Crystal & Symmetry & System & Functional & Ionisation energy [eV] & lab value \\
\hline
(100) Ca3AlP3 surface & Pnma, no. 62 & - & r²SCAN & 3.5 & - \\
(10-10) GeSi2N4 surface & P63/m, no. 176 & - & r²SCAN & 5.3 & - \\
(010) YAl3C3 surface & Pbca, no. 61 & - & r²SCAN & 4.0 & - \\
(102) Be2OS surface & I-42d, no. 122 & - & r²SCAN & 6.4 & - \\
(110) chalcopyrite CuGaSe2 surface & - & - & r2SCAN+rVV10 & 5.3 & - \\
(120) CaAgAsO4 surface & Pnma, no. 62 & - & r²SCAN & 5.6 & - \\
(100) ZnO surface & Cmmm, no. 65 & - & r²SCAN & 4.9 & ZnO (P63mc): ionisation energy 7.82 eV (photothreshold) \\
(010) SrLaNiTaO6 surface & Pc, no. 7 & - & r2SCAN+U & 6.0 & - \\
(110) ZnAl2GeAs4 surface & Cmc21, no. 36 & - & r²SCAN & 5.2 & - \\
(20-1) Zr2ON2 surface & C2/m, no. 12 & - & r²SCAN & 6.1 & - \\
Ga2O3 & Ia-3 & (111) surface & r2SCAN+U & 7.2 & - \\
(100) BiSbO3 surface & P21/c, no. 14 & - & r²SCAN & 5.7 & - \\
Tl2TiF6 & P-3m1 & (0001) surface & r2SCAN+U+rVV10 & 7.5 & - \\
(011) Ba2BiAlS5 surface & Pnma, no. 62 & - & r2SCAN+rVV10 & 5.0 & - \\
(010) GdAg11GaAs3Se16 surface & Cm, no. 8 & - & r2SCAN+rVV10 & 5.5 & - \\
Ba2TaSbP2 & Pnma & (001) surface & r2SCAN+rVV10 & 2.3 & - \\